DFT results

HSE06 run on monoclinic Ga₂O₃, (Ca(Ga)–C(O)) defect complex, charge 0, spin 1/2, on the O site with 3 Ga at a mean 1.91 Å and the Ga site with 6 O at a mean 2.00 Å, about C1 symmetry, nucleus: Ga with 3 O at 1.84 to 1.87 Å and 1 C at 1.95 Å, 1.95 Å from the atom with the most spin finished: ⁶⁹Ga quadrupole coupling constant = -35.5 MHz, ηQ = 0.40, Voronoi atomic spin population ρ = 0.013 electrons, site-projected net spin of s character (PAW sphere) = -0.005 electrons, site-projected net spin of p character (PAW sphere) = -0.001 electrons, Nd↑ − Nd↓ in the atom's PAW sphere = 0.012 electrons
PBEsol on HSE06 geometries run on GaN, (Zn(Ga)–Cd(Ga)) defect complex, charge -1, spin 1/2, about C1 symmetry, nucleus: Ga with 4 N at 1.92 to 1.95 Å, 1.92 Å from the atom with the most spin finished: ⁶⁹Ga quadrupole coupling constant = 5.33 MHz, Voronoi atomic spin population ρ = 0.001 electrons